Calculated properties

Within DFT (PBEsol), La substituting for Mg in MgZn3O4 [P3m1] (1 in 4) is found to have a substitution energy of 0.3 eV. trigonal platinum dibismuthide(10-10) surface [P31m, No. 157] (5.8 Å thick) was studied in r²SCAN+SOC, where its density of states within about 0.2 eV of the Fermi level equals 0.597 states/eV per atom. half-Heusler ScNiSb(110) surface (19.2 Å thick) was studied in DFT (r2SCAN), where its ionization energy equals 3.9 eV. Within EAM (force field), PdPt2Ni12 [C2/m, No. 12] is found to have a volume of 12 Å³/atom. Within DFT-LDA, In2PSb(11-20) surface [P3m1, No. 156] (6.5 Å thick) is found to have a mean distance to the nearest neighbour of 2.580 Å, a distance between the film's outermost nuclei of 5.126 Å and a shortest distance between two atoms of 2.486 Å. Within revPBE, Te substituting for I in matlockite-type BaFI [P4/nmm] (1 in 8) (remark: doubtful: it includes the strain energy of another functional's geometry) is found to have a substitution energy of 2.5 eV. A neutral phosphorus antisite on the boron site (PB) (4-fold site) in B2NP [P3m1, No. 156] (calculated in a cell of 36 atoms) was studied in DFT (PBEsol), where its calculated gap between filled and empty levels equals 0.000 eV. A lead-on-scandium substitution (PbSc) (site 1 of 2) in Sc3AlN4 [R-3m, No. 166] (substitution level 1/12) was studied in DFT (PBEsol), where its substitution energy equals 7.5 eV. beta-cobalt metal(111) surface (8.0 Å thick) was studied in WC, where its work function equals 4.0 eV. When Co (fcc, Fm-3m) is measured, the work function is 5 eV. ScCuS2 [P3m1, No. 156] was studied in MACE-MPA-0 (machine-learned potential), where its formation energy equals -1.3 eV/atom. NiPd(10-10) surface [P-3m1, No. 164] (7.0 Å thick) was studied in DFT (PBE), where its surface energy equals 1.4 J/m2. Ir2GeSi [P21] was studied in DFT (PBE), where its lowest optical phonon at the zone centre (negative if imaginary) equals 91.36 cm⁻¹. Si2GeN4(010) surface [P2_1/m, No. 11] (4.5 Å thick) was studied in DFT (PBE), where its ionization energy equals 5.9 eV. A (010)-oriented film of GaAl2P3 (around 12 Å thick, {110} surface in the parent cubic setting) was studied in DFT (PBEsol), where its lattice constant a equals 3.861 Å, its lattice constant b equals 5.455 Å, its mean distance to the nearest neighbour equals 2.344 Å and its height between the outermost atoms equals 10.07 Å. Within DFT (PBEsol), GeSiO4(100) surface [P-42_1m, No. 113] (6.5 Å thick) is found to have a surface energy of 1.2 J/m2. Within DFT (PBE), zirconium titanate(001) surface [P2_12_12, No. 18] (11.4 Å thick) is found to have an electron affinity of 2.2 eV. Within DFT (PBE), Pb3SSeTe [P3m1, No. 156] is found to have a lattice constant a of 4.427 Å, a lattice constant c of 10.85 Å, a density of 7.758 g/cm³, a mean distance to the nearest neighbour of 3.094 Å and a shortest distance between two atoms of 3.037 Å. BeGePAs(11-20) surface [R3m, No. 160] (9.4 Å thick) was studied in BLYP, where its ionization energy equals 4.8 eV. Within DFT (PBEsol), a neutral cobalt-site vacancy (VCo) (site 1 of 2) in LiCo3O6 [C2/m, No. 12] (calculated in a cell of 30 atoms) is found to have a mean outward shift of the defect site's first shell of neighbours of 0.131 Å and a largest shift of a host atom of 1.581 Å. Within DFT-LDA, δ-AuSn [P63/mmc] is found to have a lattice constant a of 4.300 Å and a lattice constant c of 5.506 Å. When it is measured, a = 4.322, c = 5.523 Å (NiAs type, 298 K). Within RPBE, B20 manganese monogermanide is found to have a net magnetic moment of 0.7 μB/atom. In the lab, it shows a saturation moment per atom of 0.95 μB (B20, in a saturating field, 5 K, approximate; field-induced technical saturation above about 13 T, helimagnet, magnetization curves). Within DFT (r2SCAN), the (110) surface of FePtNi2 [Pmmm] (6.4 Å film) is found to have a work function of 5.1 eV. A (111) film of CoSi2 (about 12 Å thick, with Ti for the outermost Si) was studied in DFT (PBEsol), where its density of states within about 0.2 eV of the Fermi level equals 0.788 states/eV per atom. Within DFT (PBE), a sodium-on-lead substitution (NaPb) in β-plumbous fluoride (substitution level 1/8) is found to have a substitution energy of 1.0 eV.